Q: What does r2SCAN+rVV10 give for orthorhombic LaTeI (Pmmn)?
A: The volume per atom is 43.0 A^3/atom.

Q: What does r²SCAN give for cubic Pd3Li4O8 (P4_332) (no spin)?
A: The ΔEf is -1.20 eV atom⁻¹.

Q: What does GGA-PBE give for tetragonal Fe2CsP2 (I4/mmm)?
A: The largest site-resolved magnetic moment is 0.33 μ_B, the volume magnetization μ0M is 0.00 T, the abs(P(EF)) is 0.0 % and the min(E_non-FM) − EFM is -1 meV per magnetic atom.

Task: estimate the HSE06 with spin-orbit coupling result for tetragonal MgCu2SiTe4 (I-42m).
Answer: difference between the direct and fundamental band gaps (HSE06+SOC) 0.08 eV and HSE06 band gap reduction due to spin-orbit coupling 0.22 eV

Task: estimate the HSE result for trigonal ThK2P2 (P-3m1).
Answer: computed bandgap 1.74 eV

Q: What does r²SCAN give for tetragonal VTiO4 (I-4m2)?
A: The net magnetization is 0.17 μB per atom.

Q: What does r²SCAN give for CoRh3 (Pm-3m)?
A: The ΔEf is 0.02 eV atom⁻¹.

Q: What does GGA-PBE give for cubic PdRuTi2 (Fm-3m)?
A: The crystallographic density Dx is 8.24 g/cm³, the energy relative to the most stable decomposition products is 89 meV atom⁻¹, the cohesive energy Ec is 5.82 eV atom⁻¹ and the N(EF) is 1.18 per eV per atom.